Simulation summary

an isolated pair of neutral Zn and Zr atoms, lowest electronic state found, spin-unrestricted; scalar-relativistic r2SCAN; spin-squared expectation value ⟨S²⟩ at 0.7 Å: 6.03; spin-squared expectation value ⟨S²⟩ at 0.8 Å: 6.03; spin-squared expectation value ⟨S²⟩ at 0.9 Å: 6.03; spin-squared expectation value ⟨S²⟩ at 1 Å: 6.03; spin-squared expectation value ⟨S²⟩ at 1.1 Å: 6.03; spin-squared expectation value ⟨S²⟩ at 1.2 Å: 6.04
an isolated pair of neutral Sb and La atoms, lowest electronic state found, spin-unrestricted; scalar-relativistic r2SCAN; spin-squared expectation value ⟨S²⟩ at 2.4 Å: 0.00; spin-squared expectation value ⟨S²⟩ at 2.6 Å: 0.00
single gas-phase pair of neutral Ne and In atoms, spin-polarized (unrestricted), lowest state found; scalar-relativistic r2SCAN; spin-squared expectation value ⟨S²⟩ at 0.5 Å: 0.76; spin-squared expectation value ⟨S²⟩ at 0.6 Å: 0.76; spin-squared expectation value ⟨S²⟩ at 0.7 Å: 0.76; spin-squared expectation value ⟨S²⟩ at 0.8 Å: 0.76; spin-squared expectation value ⟨S²⟩ at 0.9 Å: 3.76; spin-squared expectation value ⟨S²⟩ at 1 Å: 3.75
single gas-phase pair of neutral Fe and Au atoms, spin-polarized (unrestricted), lowest state found; scalar-relativistic r2SCAN; spin-squared expectation value ⟨S²⟩ at 0.8 Å: 3.76; spin-squared expectation value ⟨S²⟩ at 0.9 Å: 3.76; spin-squared expectation value ⟨S²⟩ at 1 Å: 3.76; spin-squared expectation value ⟨S²⟩ at 1.1 Å: 3.76; spin-squared expectation value ⟨S²⟩ at 1.2 Å: 3.75; spin-squared expectation value ⟨S²⟩ at 1.3 Å: 3.76
single gas-phase pair of neutral Ge and In atoms, spin-polarized (unrestricted), lowest state found; scalar-relativistic r2SCAN (remark: the basis may hold a barely bound electron too tightly); spin-squared expectation value ⟨S²⟩ at 0.45 Å: 0.75
single gas-phase pair of neutral Cr and La atoms, spin-polarized (unrestricted), lowest state found; scalar-relativistic r2SCAN; spin-squared expectation value ⟨S²⟩ at 1.3 Å: 0.75; spin-squared expectation value ⟨S²⟩ at 1.4 Å: 0.75; spin-squared expectation value ⟨S²⟩ at 1.5 Å: 0.75; spin-squared expectation value ⟨S²⟩ at 1.6 Å: 0.76; spin-squared expectation value ⟨S²⟩ at 1.8 Å: 3.82; spin-squared expectation value ⟨S²⟩ at 2 Å: 4.08
single gas-phase pair of neutral Si and Zr atoms, spin-polarized (unrestricted), lowest state found; scalar-relativistic r2SCAN; spin-squared expectation value ⟨S²⟩ at 0.2 Å: 0.00; spin-squared expectation value ⟨S²⟩ at 0.25 Å: 0.00; spin-squared expectation value ⟨S²⟩ at 0.3 Å: 0.00; spin-squared expectation value ⟨S²⟩ at 0.35 Å: 0.00; spin-squared expectation value ⟨S²⟩ at 0.4 Å: 0.00; spin-squared expectation value ⟨S²⟩ at 0.45 Å: 0.00
single gas-phase pair of neutral B and Sb atoms, spin-polarized (unrestricted), lowest state found; scalar-relativistic r2SCAN; spin-squared expectation value ⟨S²⟩ at 1.5 Å: 0.00; spin-squared expectation value ⟨S²⟩ at 1.6 Å: 0.00; spin-squared expectation value ⟨S²⟩ at 1.8 Å: 2.02; spin-squared expectation value ⟨S²⟩ at 2 Å: 2.02